Sc2TaNbGe2 (P-4m2), (001) surface, 22.1 Å film / DFT-PBEsol / electron work function: 2.72 eV
(0 1 0)-oriented ZnSc3Mg surface (Cmcm), 9.5 Å thick layer / EV93 / electron work function: 2.93 eV
TaMn, (110) film, about 13 Å thick, with Ru for the outermost Mn / DFT-HSE06 / electron work function: 5.02 eV
InRuSc, film with its surfaces parallel to the (10-10) planes, thickness t ≈ 11 Å (ordered-cell indices), Ge substitution at the outermost In sites / DFT-PBEsol / electron work function: 4.27 eV
(1 0 0)-oriented InAg5Sr surface (I-4m2), 7.2 Å thick layer / BEEF-vdW / electron work function: 4.12 eV
(1 1 0)-oriented InZnNiPd surface (F-43m), 4.3 Å thick layer / DFT-r2SCAN / electron work function: 4.44 eV
Zr2PtSi2 (Immm), (100) surface, 5.7 Å film / DFT-HSE06 / electron work function: 4.10 eV
Pt2Fe, film with its surfaces parallel to the (10-10) planes, ~15 Å thick / TM / electron work function: 4.61 eV
(0 0 1)-oriented Zr8CN2 surface (C2/m), 9.7 Å thick layer / DFT-r2SCAN / electron work function: 4.10 eV
Cu2InSn (Pmmn), (100) surface, 8.2 Å film / HISS+SOC / electron work function: 4.52 eV
Sc2CuGa2 (C2/m), (010) surface, 6.2 Å film / DFT-PBEsol / electron work function: 4.09 eV
(10-10)-oriented hexagonal AlPdGd surface, 12.4 Å thick layer / DFT-PBEsol / electron work function: 2.96 eV
ZrTiCu, (110) film, about 9 Å thick, with Au for the outermost Cu / DFT-r2SCAN (remark: doubtful) / electron work function: 4.00 eV
(1 0 0)-oriented In4GeS3 surface (Pmmn), 13.9 Å thick layer / r2SCAN+SOC / electron work function: 3.90 eV
(1 0 1)-oriented Au4Nb surface (I4/mmm), 8.6 Å thick layer / DFT-HSE06 / electron work function: 4.76 eV
Pd2Cu7 (P-31m), (11-20) surface, 4.5 Å film / DFT-PBEsol / electron work function: 4.82 eV